First-principles data

When a neutral oxygen vacancy in thortveitite-type In2Ge2O7 [C2/m] is calculated with HSE, the net moment change per monovacancy (ΔM_vac) is 0.00 μ_B.
When a neutral Co vacancy in CoRh3Al10 [P63/mmc] is calculated with r²SCAN, the net moment change per monovacancy (ΔM_vac) is 0.00 μ_B.
When a neutral bismuth vacancy in triclinic BiCeSrBaO6 [P-1] is calculated with r²SCAN, the net moment change per monovacancy (ΔM_vac) is 1 μ_B.
We ran r²SCAN on a neutral oxygen vacancy in rhombohedral SrBa2TeO6 [R-3] and found that its net moment change per monovacancy (ΔM_vac) is 0.00 μ_B.
When a neutral O vacancy in La3Al5O12 [Ia-3d] is calculated with HSE, the net moment change per monovacancy (ΔM_vac) is 0.00 μ_B.
We ran HSE on a neutral O vacancy in HfSiO4 [I41/amd] and found that its net moment change per monovacancy (ΔM_vac) is 0.00 μ_B.
We ran r²SCAN+rVV10 on a neutral silver vacancy in monoclinic InZnAgTe3 [Cm] and found that its net moment change per monovacancy (ΔM_vac) is 0.00 μ_B.
We ran r²SCAN on a neutral Mn vacancy in MnCoAl5 [P4/mmm] and found that its net moment change per monovacancy (ΔM_vac) is -4.04 μ_B.